DFT results

We ran DFT-PBEsol on an Ir atom occupying a Pt lattice site (site 1 of 3) in platinum(II) sulfide (PtS) (P4_2/m) (1 out of 16) (remark: doubtful: the moment doesn't fit the electron count, so bands are partly filled on this k-mesh) and found that its calculated largest energy gap near the Fermi level is 0.259 eV and its calculated gap between the highest occupied and lowest unoccupied levels is 0.000 eV. In experiments on PtS (tetragonal, B17, P42/mmc), the band gap is 0.64 eV (polycrystal, thermal gap, p-type).

We ran B1WC on SrCuF4 (I4/mcm) (remark: doubtful) and found that its calculated largest energy gap near the Fermi level is 4.116 eV.